Calculated properties

With HSE, we obtain for Cu2ZnSiSeS3 in Pc a theoretical electronic band gap of 2.79 eV.

Calculations on Bi₁₅O₂₁(BO₃) in No. 1 with r2SCANh yield a formation enthalpy of -1.31 eV/atom.